DFT results

| compound | system | method | remark | C_Q(¹⁷O) [MHz] |
|---|---|---|---|---|
| glassy InGaZnO₄ | O atom (bonded to 3 In and 1 Ga; 3.86 Å from the defect) at interstitial H (charge +1; as a hydroxyl; nearest metals Ga at 2.5 Å, In at 2.7 Å, In at 2.8 Å, Ga at 3.1 Å and In at 3.1 Å) | LAK on r²SCAN geometries | such values missed their lab check; a learned potential made the glass | 1.78 |